Calculated properties

Compound	Symmetry	Case	Functional	Volume per atom [A^3/atom]
orthorhombic perovskite LaYO3	-	(001) in-plane biaxial strain of +1.2%	PET-OMAD-S (machine-learned potential)	15.4
Sr4PbTeSe4	I4/m, No. 87	-	r2SCAN+rVV10	31.4